First-principles data

KSb2Se4 in P-1, (10-1) surface | r2SCAN | γ_surf 0.13 J/m2
RbInTe (rubidium indium telluride) in Pnma, (001) slab | r2SCAN | γ_surf 0.17 J/m2
BeAlH5 in P21, (201) surface | r2SCAN | γ_surf 0.33 J/m2
Bi2SnSe4 (bismuth tin selenide) in R-3m, (0001) slab | r2SCAN+rVV10 | γ_surf 0.15 J/m2